r2SCAN+rVV10 gives triclinic C14H18O2 [P-1] a Bader partial charge averaged over C sites of 0.09 e, a Bader partial charge averaged over H sites of 0.06 e and a Bader partial charge averaged over O sites of -1.20 e. r²SCAN gives Al2Ti5N3 [R-3m] a Drude plasma energy ħΩ_p of 2.90 eV, an RMS Fermi velocity of 2.77 ×10⁵ m/s, a resistivity–mean free path product (ρλ) of 17.6 ×10⁻¹⁶ Ω m², a minimum plasma energy ħω_p of 2.23 eV, a largest principal value of ω_p of 3.18 eV and a ρλ along the most favorable axis of 14.6 ×10⁻¹⁶ Ω m². r²SCAN predicts that tetragonal Y5Sc4Rh4 [I4/m] has a PDOS(E_F) of yttrium 4d orbitals per eV per atom of Y of 1.08, a PDOS(E_F) of scandium 3d orbitals per eV per atom of Sc of 0.96 and a PDOS(E_F) of rhodium 4d orbitals per eV per atom of Rh of 0.19. r²SCAN gives monoclinic KBaRu2O8 [C2/m] a mean atomic volume of 18.5 Å^3/atom. r²SCAN predicts that orthorhombic Sc2CuZn [Cmcm] has a shear elastic modulus of 41.1 GPa, a Young's modulus of 106 GPa, a Poisson's ratio σ of 0.30, a ρ of 5.14 g/cc, an incompressibility K of 86.1 GPa and a universal elastic anisotropy (A_U) of 0.35. r²SCAN gives KCeF5 [Immm] a calculated minimum direct band gap of 3.41 eV. r²SCAN gives rhombohedral Sc4PdAu2Zn [R-3m] a product of resistivity and electron mean free path along the least favourable axis of 15.6 ×10⁻¹⁶ Ω m². r2SCAN+U predicts that triclinic PuVO3 [P-1] has a VB1–VB2 splitting in the spin channel of the VBM of 0.00 eV. r²SCAN predicts that HfPd2Bi [P4/mmm] has a per-atom electron population of the occupied Bi(6p) states of 3.3 and a centroid of the occupied Bi 6p PDOS (E_F = 0) of -3.68 eV. r²SCAN predicts that Y2AsS [R-3m] has a Bader partial charge averaged over Y sites of 1.79 e, a Bader partial charge averaged over As sites of -1.95 e and a Bader partial charge averaged over S sites of -1.63 e. r2SCAN+rVV10 predicts that trigonal CsCaInCl6 [P312] has a mean atomic volume of 34.3 Å^3/atom. r2SCAN+rVV10 gives monoclinic Cs2Sn2Se2S [C2/m] a formation energy per atom of -0.94 eV per atom.